DFT results

According to GGA-PBE, AgInS2 (F-43m) has a magnetic moment of 0.0 Bohr magnetons per atom.